Computed values

According to r²SCAN, triclinic ordered Sn0.25Si0.25Ge0.5O2 (P-1, #2) has a calculated band gap of 1.91 eV.

At the r²SCAN level, a (001) slab of Ta2NbGe6 (about 14 Å thick ({0001} on the underlying hexagonal axes)) shows a calculated band gap of 0.00 eV.

At the PBE level, a (11-20)-oriented surface of trigonal Al3P2As (P3m1, #156) (3.9 Å film) shows a calculated band gap of 2.17 eV.

According to PBE, MgAl2 (Cmmm) has a calculated band gap of 0.00 eV.

According to HSE06@PBE, a (11-20)-oriented surface of trigonal LaYO3 (P3m1, #156) (5.7 Å film) has a calculated band gap of 3.85 eV.

At the LDA level, orthorhombic MgSn5O6 (Pmm2, #25) (remark: doubtful: the gap is so narrow that the bands may be crossed or inverted) shows a calculated band gap of 0.13 eV.

At the HSE06@PBE level, an isolated sheet of tetragonal ZnSe (P4/nmm, #129) (2 layers) shows a calculated band gap of 2.97 eV. Measurements on bulk ZnSe (F-43m) find a band gap of 2.8 eV (0 K).

At the HSE03 level, a sheet of GeSb2Se4 (R3m) (1 layer) shows a calculated band gap of 0.22 eV.

According to PBEsol, In2Ga2AlP5 (Cm) has a calculated band gap of 1.33 eV.

According to PBE0@PBE, a (001)-oriented surface of monoclinic KAgSiO3 (C2/c, #15) (10.0 Å film) has a calculated band gap of 4.30 eV.

According to HSEsol, an isolated sheet of rhombohedral MgIn2Se4 (R-3m, #166) (1 layer) has a calculated band gap of 1.57 eV.

According to optB88-vdW, a (11-20)-oriented surface of ferroelectric LiNbO3 (5.1 Å film) has a calculated band gap of 3.61 eV. Experiment gives bulk LiNbO3 (trigonal, R3c) a band gap of 4.0 eV.